Computed values

When a surface Mo atom (bonded to 10 Mo, and to O and N of the adsorbate; 0.1 Å above the adsorbate-free surface's top heavy atom) beside reacted N2O (split into N2 (on Mo) and O (on Mo)) on bare Mo(110) slab (coverage = 0.89/nm2) is calculated with RPBE ΔSCF on r2SCAN+rVV10 geometries (remark: other products may be lower), the core-level Mo 3d5/2 binding energy (from the Fermi level, calibrated to one measured line) is 228.24 eV and the core-level Mo 3d5/2 binding-energy shift (relative to the substrate's own line) is 0.35 eV.